Calculated properties

Formula & Space group & Case & Functional & Result \\
\hline
monoclinic Ru$_{2}$Nb$_{2}$C$_{3}$ & #12 & (010) in-plane biaxial strain of -1% & PET-OMat-S (machine-learned potential) & energy relative to the unstrained structure 2.597 meV/atom; mean in-plane stress (negative in compression) -3.332 GPa \\
tetragonal Hf$_{2}$Ge & #140 & uniaxially strained by -1.5% along [110] & r2SCAN+D3(BJ)+SOC & energy relative to the unstrained structure 3.120 meV/atom; uniaxial stress σ (positive in tension) -3.580 GPa \\
Sc3IrO6 & R-3 & -1% biaxial strain in the (0001) plane & SevenNet-l3i5 (machine-learned potential) & energy relative to the unstrained structure 1.488 meV/atom; mean in-plane stress (negative in compression) -1.978 GPa \\
tetragonal Sr$_{2}$Sc$_{2}$O$_{5}$ & #123 & uniaxially strained by -3% along [100] & SCAN+rVV10 & energy relative to the unstrained structure 1.399 meV/atom; uniaxial stress σ (positive in tension) -0.971 GPa \\
tetragonal hafnium silicate (HfSiO$_{4}$) & #141 & uniaxially strained by -1% along [001] & PBEsol & energy relative to the unstrained structure 1.432 meV/atom; uniaxial stress σ (positive in tension) -4.125 GPa \\
tetragonal RaCrS$_{2}$ & #129 & (001) in-plane biaxial strain of +1.5% & PBEsol & energy relative to the unstrained structure 4.960 meV/atom; mean in-plane stress (negative in compression) 2.227 GPa \\
rhombohedral Al$_{6}$N$_{5}$As & #146 & (0001) in-plane biaxial strain of +1% & SevenNet-l3i5 (machine-learned potential) & energy relative to the unstrained structure 2.487 meV/atom; mean in-plane stress (negative in compression) 3.197 GPa \\
trigonal Hf$_{3}$CoNi$_{2}$Si$_{3}$ & #156 & +4.5% [0001] uniaxial strain, lateral dimensions fixed & SevenNet-0 (machine-learned potential) & energy relative to the unstrained structure 16.93 meV/atom; uniaxial stress σ (positive in tension) 6.940 GPa \\
CoPdNi3 & Imm2 & +2.4% uniaxial strain along [001] & EAM (force field) & energy relative to the unstrained structure 2.008 meV/atom; uniaxial stress σ (positive in tension) 2.113 GPa \\
trigonal RbCdSbCl$_{6}$ & #149 & (0001) in-plane biaxial strain of +1.2% & PBEsol & energy relative to the unstrained structure 0.775 meV/atom; mean in-plane stress (negative in compression) 0.345 GPa \\
orthorhombic CdGa$_{3}$ & #65 & uniaxially strained by -1% along [010] & SevenNet-0 (machine-learned potential) & energy relative to the unstrained structure 0.008 meV/atom; uniaxial stress σ (positive in tension) -0.011 GPa \\
Sc5Cu4Al & P4/mmm & +1.5% uniaxial strain along [100] & PET-OMat-S (machine-learned potential) & energy relative to the unstrained structure 0.729 meV/atom; uniaxial stress σ (positive in tension) 0.897 GPa \\